DFT results

Within r²SCAN+D3(BJ)-ATM, AgGaSO5 (C2/c) is found to have a calculated E_gap of 2.6 eV.